DFT results

the TlMnCl3(001) surface (Pnma) (t_film = 21.7 Å) was studied in HSE12s, where its valence band maximum below the vacuum level equals 7.07 eV. Within DFT (LDA), the (101) surface of InGaTe2 (I4/mcm) (5.2 Å film) is found to have a valence band maximum below the vacuum level of 4.72 eV. Within HSEsol, a slab cut parallel to the (010) plane of Ag2AlF5 (about 14 Å thick, orientation given in the ordered crystal's axes, with bromine in place of the outermost fluorine) is found to have a valence band maximum below the vacuum level of 7.29 eV. A 2D slab of ordered GaTe0.375Se0.625 was studied in HISS (remark: doubtful), where its valence band maximum below the vacuum level equals 6.33 eV. Within DFT (PBEsol), the (100) surface of CdHg4Te5 (Imm2) (9.2 Å film) (remark: doubtful: the cells may differ in a second way, such as a distortion that only some of them made, so their differences needn't come from the stated change) is found to have a valence band maximum below the vacuum level of 4.95 eV. Within hybrid DFT (HSE06), the CaLa2ZrO6(11-20) surface (R-3) (t_film = 6.0 Å) is found to have a valence band maximum below the vacuum level of 6.06 eV. A sheet of TlCuS (P4/nmm) (1 layer) was studied in r²SCAN+SOC, where its valence band maximum below the vacuum level equals 3.45 eV. Within DFT (r2SCAN), the (100) surface of Ba2CdSb2 (Cmc21) (9.7 Å film) is found to have a valence band maximum below the vacuum level of 3.65 eV. Within r²SCAN+D3(BJ), a neutral Y antisite on the In site in a sheet of YInI6 (supercell size: 32 atoms) is found to have a valence band maximum below the vacuum level of 6.86 eV. Within HISS, a neutral S-on-Se antisite in a sheet of SnSSe (24-atom cell) is found to have a valence band maximum below the vacuum level of 7.34 eV. the Cd2ZnSeTe2(100) surface (I-4m2) (t_film = 8.8 Å) was studied in DFT (r2SCAN), where its valence band maximum below the vacuum level equals 5.55 eV. A 2D slab of 2H-SnS2 (1 layer thick) was studied in r²SCAN+D3(BJ), where its valence band maximum below the vacuum level equals 7.09 eV. When SnS2 (P-3m1) is measured, the ionisation energy is 6.44 eV (single crystal, 300 K, slight surface contamination, possible band bending, XPS). the Rb2CuAuCl6(100) surface (I4/mmm) (t_film = 14.0 Å) was studied in r²SCAN+D3(BJ), where its valence band maximum below the vacuum level equals 6.11 eV. Within hybrid DFT (HSE06), Sn substituting for In in a sheet of InS (substituted fraction x = 1/18) is found to have a valence band maximum below the vacuum level of 4.67 eV. Within DFT (r2SCAN), the Te(0001) surface (P3121) (t_film = 6.0 Å) is found to have a valence band maximum below the vacuum level of 5.85 eV. As measured, Te (P3121) has an ionisation energy of 4.9 eV (sum of gap and electron affinity). Within DFT (r2SCAN), the CsK2AsO4(100) surface (I-42m) (t_film = 15.9 Å) is found to have a valence band maximum below the vacuum level of 5.41 eV. A slab cut parallel to the (001) plane of CaO2 (about 14 Å thick, with strontium in place of the outermost calcium) was studied in DFT (r2SCAN), where its valence band maximum below the vacuum level equals 2.97 eV. the MgSeO3(100) surface (Pnma) (t_film = 11.8 Å) was studied in SCAN, where its valence band maximum below the vacuum level equals 6.95 eV. Within hybrid DFT (HSE06), the In3AlN3P(11-20) surface (P3m1) (t_film = 5.3 Å) is found to have a valence band maximum below the vacuum level of 5.56 eV. A 2D slab of MgI2 (P3m1) (N = 4 layers) was studied in PBEsol+D3(BJ), where its valence band maximum below the vacuum level equals 6.56 eV. Within DFT (PBEsol), the Ag3AsSe4(100) surface (Pmn21) (t_film = 4.0 Å) is found to have a valence band maximum below the vacuum level of 5.31 eV. Within r²SCAN+rVV10, the (100) surface of Cs2NiBr5 (I4mm) (7.5 Å film) is found to have a valence band maximum below the vacuum level of 6.32 eV. Within WC, the ZrTi2GeO8(100) surface (Cmm2) (t_film = 9.7 Å) is found to have a valence band maximum below the vacuum level of 7.38 eV. A 2D slab of GaAlSe3 was studied in rev-vdW-DF2, where its valence band maximum below the vacuum level equals 6.27 eV.